Calculated properties

CaPbTi2O6 in Amm2; DFT-HSE06; calculated E$_g$: 3.71 eV
cubic Ni$_3$Hf$_3$Sb$_4$ in I-43d; DFT-HSE06; calculated E$_g$: 0.78 eV
orthorhombic SnPd$_5$Mg$_2$ in Pbam; DFT-r2SCAN; calculated E$_g$: 0.00 eV
monoclinic ScBiCa$_2$O$_6$ in P2$_1$/c; DD-RSH-CAM with spin-orbit coupling; calculated E$_g$: 5.03 eV
SrZnB2O5 in C2; an optimally tuned hybrid with spin-orbit coupling; calculated E$_g$: 7.25 eV
monoclinic Sn$_2$Cd$_2$SbP$_3$ in C2; DFT-HSE06; calculated E$_g$: 0.75 eV
orthorhombic YSb$_5$O$_{14}$ in Pnma; DFT-r2SCAN; calculated E$_g$: 0.91 eV
rhombohedral GeTe$_2$ in R-3m; optB86b-vdW; calculated E$_g$: 0.00 eV [experiment: GeTe2 (amorphous): optical gap 0.85 eV (film, as-deposited, 100 nm thick, Tauc plot)]